crystal, method, computed energy gap of the first layer [eV], computed energy gap of the second layer [eV]
La0.5Bi0.5AlO3/LaAl0.75Lu0.25O3 on LaAl0.75Lu0.25O3(001), a dielectric-dependent hybrid with spin–orbit coupling, 4.585, 5.942